{"formula": "cobalt arsenide sulfide (CoAsS)", "sg": "Pmn2_1", "xc": "DFT-r2SCAN", "compression modulus [GPa]": 141}